Computed values

amorphous InGaZnO4, H atom (of a hydroxyl; nearest O at 0.974 and 2.08 Å; its O has Ga at 1.91 Å (which has 4 O), In at 2.21 Å (6 O)) at interstitial H (charge -1; as a hydroxyl; nearest metals Ga at 2.5 Å, Ga at 2.7 Å, In at 2.7 Å, Zn at 2.7 Å and Ga at 2.8 Å) by r2SCAN meta-GGA (remark: such values missed their lab check, which had only other elements; a learned potential made the glass; it may ionize in a larger cell; metals trap two of the electrons, and in HSE06 such forms are almost never as stable as charge +1; includes a lasting rearrangement of the glass) → ²H quadrupole coupling C_Q (eQV_zz/h) 0.266 MHz, asymmetry parameter of the nuclear quadrupole interaction 0.08